Simulation summary

Crystal	Space group	System	Method	Remark	Result
AlMe2(OiPr) adsorbed on bare TiN(100)	-	0.86 intact molecules per nm²	r2SCAN+rVV10	-	net Bader charge on the adsorbate 0.01 e; work function change on adsorption -0.08 eV
GaN (P63mc) with O on 1.39% of the N sites (6.1×10²⁰ cm⁻³)	-	periodic array of neutral dopants, at the undoped r2SCAN lattice, no spin-orbit coupling	LAK on r2SCAN geometries	not checked against measurements	Fermi level above the conduction band edge (undoped host with as many electrons in jellium) 0.931 eV
beta-Si₃N₄	-	Sn dopant on a Si site, defect charge q = 0, n_def = 1 × 10^20 cm^-3, T = 300 K, RTA solution	HSE06 (partly with r2SCAN force constants) + T-matrix and Boltzmann transport	the same calculation in r2SCAN missed its lab check; may not be converged in the phonon mesh; this method makes the pure crystal's conductivity far too high	phonon frequency (below which 50% of the heat is carried) 2.9 THz; phonon mean free path (below which 50% of the heat is carried) 110 nm
prereaction complex for gas-phase formation of Ga(C₂H₅)₂(HCOO) and C₂H₆ from Ga(C₂H₅)₃ and HCOOH by protonolysis	-	S = 0	ωB97M-V//ωB97X-D3(BJ)	not checked against measurements	enthalpy at 298 K relative to the separated reactants -52.2 kJ/mol
Si0.5Ge0.5(100), with OH on each dimer's Si and H on its Ge, on alternate sides of the row, after replacing 3.3 OH per nm² by Cl	-	reaction OH(surface) + 1/2 Cl2(g) → Cl(surface) + 1/2 O2(g) + 1/2 H2(g), simulation cell with a 1.23 nm² cross-section parallel to the surface	HSE06//r2SCAN+rVV10	r2SCAN+rVV10 missed its lab check on metals; one random arrangement of the alloy	mean reaction energy (from zero up to this coverage) 1.41 eV
Ge(100)-(2×1) with coadsorbed OH and H (one pair per dimer, all OH along one edge of the dimer row)	-	band of the Ge-H stretch of GeH bonded to three Ge (one mode per cell) at the reacting site before the step O-H* + MoO2Cl2 → O-MoO2Cl* + HCl, cell covering 1.3 square nanometres	GGA-PBEsol	not checked against measurements; rough, from few k-points	infrared intensity (per cell, summed over both in-plane directions) 36 km/mol
Ag	Fm-3m	crystal surface cut parallel to the (7 7 -1) plane, unreconstructed (110) vicinal	r2SCAN+rVV10 on rescaled PBEsol geometries	not checked against measurements	work function 4.2 eV
polar orthorhombic (Pca21) ZrO2 with Ba on 3.12% of the cation sites and compensating vacancies on 1.56% of the O sites	-	(111) film at 0% biaxial strain, one quasi-random Zr31BaO63 cell, single domain, axis 1 the long one and 3 along the polarization as counted from fluorite	r²SCAN	not checked against measurements	elastic constant C44 83 GPa; elastic constant C55 77 GPa; elastic constant C66 108 GPa
gas-phase reaction Rh2Cl6 → 2 RhCl3	-	-	r2SCAN+rVV10//PBE0-D3(BJ)	not checked against measurements; a ground state's spin is unsure	dissociation enthalpy at 298 K 182.7 kJ/mol
free-standing (001) slab of polar orthorhombic (Pca21) ZrO₂ with 3 cation layers	-	polar c axis, F⁻ adsorption on the positive face and F-for-O substitution on the negative face, 1 of each per 27 Å² surface cell	r2SCAN+rVV10	not checked against measurements	mean cation Bader charge in cation layer 1 (counted from the polarization's positive face) 2.65 e; mean cation Bader charge in cation layer 2 (counted from the polarization's positive face) 2.68 e; mean cation Bader charge in cation layer 3 (counted from the polarization's positive face) 2.66 e
(111) face of silicon whose topmost atoms each carry a single hydrogen atom	-	F atom (bonded to Si of the surface) of reacted NF3 (split into F2N (on Si) and F (on Si)), at a coverage of 0.87/nm²	PBEsol ΔSCF on r2SCAN+rVV10 geometries	other products may be lower	core-level F 1s binding energy (from the vacuum level of the adsorbate-free surface, calibrated to one measured line) 690.33 eV
4H-SiC	P6₃mc	Be dopant on a Si site, Wyckoff site 2b, CN = 4 (C), d_avg = 1.89 Å, elemental reservoirs	HSE	a lower state may be missing; not checked against measurements	formation energy with Fermi level in mid gap 2.75 eV; most stable charge with Fermi level in mid gap -2 e; formation energy with Fermi level at valence band top (charge 0) 4.36 eV; formation energy with Fermi level at valence band top (charge -1) 4.76 eV; formation energy with Fermi level at valence band top (charge -2) 5.89 eV
HF-promoted aqueous Si–F hydrolysis in Si(SiH₃)₃–F (a model cluster for Si after halogen etching)	-	extra explicit waters: 3, etchant: 1 M, mechanism: direct (no adduct), path: alternative to the lowest found	ωB97M-V/SMD//B3LYP-D4	this method missed its lab check	Gibbs energy barrier at 25 °C (largest rise from the reactants or any minimum reached first) 75.7 kJ/mol
H–O bond cleavage in adsorbed OH on Mo(321), leaving H* and O*	-	-	non-spin-polarized r2SCAN+rVV10//rev-vdW-DF2	the same calculation in rev-vdW-DF2 missed its lab check; these minima needn't be the lowest	forward barrier from the local minimum just before the transition state 0.893 eV; reverse barrier from the local minimum just after the transition state 1.310 eV
isolated slab of 8 cation layers cleaved from bulk α-Al₂O₃ (corundum, R-3c) along the (11-20) plane	-	indexed with a = 4.8 Å, b = 4.8 Å, c = 13.0 Å, no adsorbates	PBEsol on r2SCAN+rVV10 geometries	not checked against measurements	surface energy (mean of both faces) 2.2 J/m2; energy relative to the bulk α (corundum, R-3c) phase 298.9 meV per cation; magnitude of the difference between its faces' vacuum levels 0.00 eV
free-standing Hf₀.₅Zr₀.₅O₂ slab (parent phase: tetragonal P42/nmc, orientation: (101), cation layers: 8)	-	indices defined for lattice constants 3.6, 3.6, 5.2 Å, hafnium and zirconium occupying alternate planes, nothing adsorbed	r2SCAN+rVV10	not checked against measurements; the k-mesh can miss a band edge	electron affinity (from the bulk band edge, mean of both faces) 2.79 eV
pair of neutral Na and Sr atoms in vacuum	-	ΔE = E_pair − ΣE_atom, lowest electronic state identified	scalar-relativistic Hartree-Fock	not checked against measurements	interaction energy (0.5 Å apart) 887.5 eV; interaction energy (0.6 Å apart) 515.2 eV; interaction energy (0.7 Å apart) 302.7 eV; interaction energy (0.8 Å apart) 187.7 eV; interaction energy (0.9 Å apart) 123.7 eV; interaction energy (1 Å apart) 85.79 eV
gaseous V(O)H3⁻	-	doublet, anion of: trihydridooxovanadium	ωB97X-D3(BJ)	-	Hirshfeld spin population on each H atom 0.01
Langmuir–Hinshelwood step H₂* + O* → OH* + H* on the (0001) surface of Ru precovered with 11.8 O per nm²	-	1.02 nm² of surface per periodic cell	harmonic transition-state theory on r2SCAN+rVV10//rev-vdW-DF2	the same calculation in rev-vdW-DF2 missed its lab check on clean surfaces' barriers; a stray imaginary mode, so a lower structure may lie near	log10 of the forward rate constant in s⁻¹ (200 °C, per site at unit coverages) 2.0; log10 of the forward rate constant in s⁻¹ (300 °C, per site at unit coverages) 3.3; log10 of the forward rate constant in s⁻¹ (400 °C, per site at unit coverages) 4.1
TaC	Fm-3m	Mo hopping between interstitial positions	HSE06 on r2SCAN geometries	not checked against measurements; a hybrid on so coarse a k-mesh is unreliable in a metal	migration barrier (in all three dimensions) 0.58 eV
gaseous ZrCl3(OSiH3)⁻	-	doublet, anion of: trichloro(siloxo)zirconium	ωB97X-D3(BJ)	-	Zr-Cl distance (center to ligand) 2.438 Å; Zr-O distance 1.991 Å; smallest Cl-Zr-Cl angle 98 degrees; largest Cl-Zr-Cl angle 135 degrees; smallest Cl-Zr-O angle 98 degrees; largest Cl-Zr-O angle 136 degrees
Ru on free-standing graphene with an O_4 divacancy (O substituting rim carbons)	-	where the adatom comes to rest	r2SCAN+rVV10	this method missed its lab check	distance from the sheet's mid-plane 0.40 Å
the reaction CuI* + SiH3* → Cu* + SiH3I* on Cu(111)	-	-	RPBE//rev-vdW-DF2	-	activation barrier from the separately adsorbed reactants 1.12 eV
gas-phase dissociative electron attachment e⁻ + Zr(NHMe)(OMe)3 → Zr(OMe)3 + NHMe⁻	-	-	ωB97M-V//ωB97X-D3(BJ)	not checked against measurements	thermochemical threshold energy at 0 K 3.47 eV
surface reaction AlCl* ⟶ Al* + Cl* on the Al/Rh-terminated RhAl(110) slab	-	-	harmonic transition-state theory on RPBE//rev-vdW-DF2	-	log10 of the forward rate constant in s⁻¹ (200 °C) -1.1; log10 of the forward rate constant in s⁻¹ (300 °C) 1.3; log10 of the forward rate constant in s⁻¹ (400 °C) 2.9; log10 of the backward rate constant in s⁻¹ (300 °C, per site at unit coverages) 11.9; log10 of the reaction probability per collision from the gas (300 °C) 0.0
the gas-phase dissociation IrO2F2⁺ → IrOF2⁺ + O	-	-	ωB97M-V//ωB97X-D3(BJ)	not checked against measurements	dissociation energy at 0 K 2.53 eV
the gas-phase dissociation GeHF2Cl → GeHF2 + Cl	-	-	r2SCAN-D4//ωB97X-D3(BJ)	not checked against measurements	bond dissociation energy at 0 K 4.05 eV
gaseous Ta(O)H(OiPr)2	-	name: hydridodiisopropoxooxotantalum	ωB97X-D3(BJ)	-	shortest Ta-O distance (center to ligand) 1.723 Å; longest Ta-O distance (center to ligand) 1.885 Å; Ta-H distance (center to ligand) 1.797 Å; smallest H-Ta-O angle 106 degrees; largest H-Ta-O angle 109 degrees; smallest O-Ta-O angle 110 degrees
gaseous Rh(EtCp)(C2H4)⁺	-	doublet, cation of: (ethylcyclopentadienyl)(ethylene)rhodium	ωB97X-D3(BJ)	-	zero-point energy 5.335 eV
gaseous ZrCl2Br	-	name: bromodichlorozirconium	CCSD(T)//ωB97X-D3(BJ)	-	vertical ionization energy 8.00 eV
the reaction SiO* → O* + Si* on Al/Ir-terminated IrAl(110)	-	-	harmonic transition-state theory on RPBE//rev-vdW-DF2	only an estimate, as no saddle converged	log10 of the backward rate constant in s⁻¹ (300 °C, per site at unit coverages) 10.9; log10 of the reaction probability per collision from the gas (300 °C) 0.0
(010)-oriented β-Ga₂O₃ with a hydroxylated surface (terminal OH: 5.8 × 10¹⁴ cm⁻², bridging OH: 5.8 × 10¹⁴ cm⁻²)	-	Ga atom (in C2H6Ga; bonded to 2 C, and to 2 O of the surface) of the adsorbed product of the step O-H* + GaMe3 → O-GaMe2* + CH4, at a coverage of 0.73/nm²	HSE06 ΔSCF on r2SCAN+rVV10 geometries	its lab check passed, but had no case like this; its calibration, in a metal, may not carry over; the product may have lower forms	core-level Ga 2p3/2 binding energy (from the vacuum level of the adsorbate-free surface, calibrated to one measured line) 1122.29 eV